Simulation summary

crystal, theory, remark, "electronic energy change of the reaction, ΔE [eV]", reaction free energy at 200 °C with each gas at 1 bar [eV], reaction free energy at 300 °C with each gas at 1 bar [eV], reaction free energy at 400 °C with each gas at 1 bar [eV]
solid tungsten formation via WCl5(g) + 5/2 CH3OH(g) → W(s) + 5/2 HCHO(g) + 5 HCl(g), RPBE//rev-vdW-DF2, "this method missed its lab check, putting depositions too far uphill", 3.24, 0.09, -0.42, -0.94